Computed values

When K3Au(CN)2 (P-3m1) is calculated with r2SCAN, the D_calc is 2.87 g cm⁻³, the formation energy ΔE_cp relative to the most competing phases is 134 meV per atom and the cohesive energy E_c is 4.18 eV/atom.
We ran r2SCAN on Lu2HfO4S (Amm2) and found that its D_calc is 9.42 g cm⁻³ and its cohesive energy E_c is 7.22 eV/atom.
We ran r2SCAN+rVV10 on WXe2Cl6 (Fm-3m) and found that its D_calc is 3.53 g cm⁻³, its formation energy ΔE_cp relative to the most competing phases is 25 meV per atom and its cohesive energy E_c is 2.69 eV/atom.
We ran r2SCAN+rVV10 on barium tellurite (P2_1/m) and found that its D_calc is 5.67 g cm⁻³, its formation energy ΔE_cp relative to the most competing phases is -28 meV per atom and its cohesive energy E_c is 4.81 eV/atom.
We ran r2SCAN+rVV10 on lithium metathioborate (I-42d) and found that its D_calc is 2.33 g cm⁻³ and its cohesive energy E_c is 4.45 eV/atom.
We ran r2SCAN+rVV10 on Cu3AlS4 (I-42m) and found that its D_calc is 4.06 g cm⁻³, its formation energy ΔE_cp relative to the most competing phases is 5 meV per atom, its cohesive energy E_c is 4.18 eV/atom and its total density of states (TDOS) at E_F is 0.78 per eV per atom.
We ran PBE on SnSiO4 (I4_1/amd) and found that its D_calc is 5.31 g cm⁻³, its formation energy ΔE_cp relative to the most competing phases is 173 meV per atom and its cohesive energy E_c is 5.40 eV/atom.
We ran r2SCAN on NdAgAs2 (Pnma) and found that its D_calc is 7.61 g cm⁻³, its formation energy ΔE_cp relative to the most competing phases is -11 meV per atom and its total density of states (TDOS) at E_F is 0.11 per eV per atom.
We ran r2SCAN on RbLiWO4 (Cc) and found that its D_calc is 4.47 g cm⁻³, its formation energy ΔE_cp relative to the most competing phases is 7 meV per atom and its cohesive energy E_c is 5.49 eV/atom.
We ran r2SCAN on GdIr2 (Fd-3m) and found that its D_calc is 16.62 g cm⁻³, its formation energy ΔE_cp relative to the most competing phases is -168 meV per atom, its cohesive energy E_c is 6.92 eV/atom and its total density of states (TDOS) at E_F is 0.45 per eV per atom.
When Mg4Mn2HfO8 (I4/mmm) is calculated with r2SCAN+U, the D_calc is 5.15 g cm⁻³ and the formation energy ΔE_cp relative to the most competing phases is 122 meV per atom.
When Li2SrCa3 (P6/mmm) is calculated with r2SCAN, the D_calc is 1.49 g cm⁻³, the cohesive energy E_c is 1.75 eV/atom and the total density of states (TDOS) at E_F is 0.921 per eV per atom.
When Sr4Be3Si5 (P-6m2) (ISPIN = 1) is calculated with r2SCAN, the D_calc is 3.29 g cm⁻³, the cohesive energy E_c is 3.90 eV/atom and the total density of states (TDOS) at E_F is 0.275 per eV per atom. As measured, SrBe0.75Si1.25 (alloy, AlB2 type, P6/mmm) has a density of 3.27 g/cm³ (X-ray diffraction).
We ran r2SCAN on CeMg2Si2 (P4/mmm) and found that its D_calc is 3.88 g cm⁻³, its formation energy ΔE_cp relative to the most competing phases is -12 meV per atom, its cohesive energy E_c is 3.83 eV/atom and its total density of states (TDOS) at E_F is 0.62 per eV per atom.
We ran r2SCAN on elpasolite-type Cs2AgInF6 and found that its D_calc is 5.39 g cm⁻³, its formation energy ΔE_cp relative to the most competing phases is -24 meV per atom and its cohesive energy E_c is 3.83 eV/atom.
We ran PBE on zircon-type terbium arsenate and found that its D_calc is 6.03 g cm⁻³ and its formation energy ΔE_cp relative to the most competing phases is -220 meV per atom.
When Rb3CuC4 (R-3m) is calculated with r2SCAN, the D_calc is 2.85 g cm⁻³, the formation energy ΔE_cp relative to the most competing phases is 254 meV per atom and the cohesive energy E_c is 4.35 eV/atom.
When RhTeI (F-43m) is calculated with r2SCAN+D4, the D_calc is 6.77 g cm⁻³ and the formation energy ΔE_cp relative to the most competing phases is -22 meV per atom.
We ran r2SCAN+rVV10 on RaCd2As2 (Pnma) and found that its D_calc is 7.22 g cm⁻³, its formation energy ΔE_cp relative to the most competing phases is -87 meV per atom and its cohesive energy E_c is 2.83 eV/atom.
We ran r2SCAN on Zr6IrPb (Pm-3) and found that its D_calc is 9.26 g cm⁻³, its formation energy ΔE_cp relative to the most competing phases is 69 meV per atom, its cohesive energy E_c is 5.85 eV/atom and its total density of states (TDOS) at E_F is 1.16 per eV per atom.
When Ni6Si2B (P-62m) is calculated with PBEsol, the D_calc is 7.76 g cm⁻³ and the total density of states (TDOS) at E_F is 0.43 per eV per atom.
We ran r2SCAN+U on FeF5 (Cmcm) and found that its D_calc is 2.87 g cm⁻³.
When Ti2BN (Cmcm) is calculated with r2SCAN, the D_calc is 4.96 g cm⁻³, the cohesive energy E_c is 6.53 eV/atom and the total density of states (TDOS) at E_F is 0.35 per eV per atom.
We ran r2SCAN on Cs3FeO3 (P-62m) and found that its D_calc is 4.70 g cm⁻³, its formation energy ΔE_cp relative to the most competing phases is 92 meV per atom and its cohesive energy E_c is 3.64 eV/atom.
We ran r2SCAN+rVV10 on Ca3PCl3 perovskite and found that its D_calc is 2.37 g cm⁻³, its formation energy ΔE_cp relative to the most competing phases is -29 meV per atom and its cohesive energy E_c is 4.38 eV/atom.
We ran PBE on BaRhBi (P6_3/mmc) and found that its D_calc is 7.94 g cm⁻³, its formation energy ΔE_cp relative to the most competing phases is 134 meV per atom, its cohesive energy E_c is 3.85 eV/atom and its total density of states (TDOS) at E_F is 1.23 per eV per atom.
When KCrF3 (I4/mcm) is calculated with r2SCAN, the D_calc is 3.37 g cm⁻³ and the cohesive energy E_c is 4.27 eV/atom.
We ran r2SCAN+rVV10 on BiCuSCl2 (Cmcm) and found that its D_calc is 5.84 g cm⁻³, its formation energy ΔE_cp relative to the most competing phases is 21 meV per atom and its cohesive energy E_c is 3.26 eV/atom.
We ran r2SCAN on Co6NiPt (P-6m2) and found that its D_calc is 11.10 g cm⁻³, its formation energy ΔE_cp relative to the most competing phases is 23 meV per atom, its cohesive energy E_c is 4.88 eV/atom and its total density of states (TDOS) at E_F is 0.47 per eV per atom.
When Cu3In3SiSe8 (P-4) is calculated with r2SCAN+rVV10, the D_calc is 5.44 g cm⁻³, the formation energy ΔE_cp relative to the most competing phases is 6 meV per atom and the cohesive energy E_c is 3.64 eV/atom.
When RbNaPtAs2 (Cmme) is calculated with r2SCAN, the D_calc is 4.53 g cm⁻³, the formation energy ΔE_cp relative to the most competing phases is 70 meV per atom and the cohesive energy E_c is 3.19 eV/atom.
We ran r2SCAN on Fe3MoO6 (R3) and found that its D_calc is 5.75 g cm⁻³, its formation energy ΔE_cp relative to the most competing phases is 66 meV per atom and its cohesive energy E_c is 5.38 eV/atom.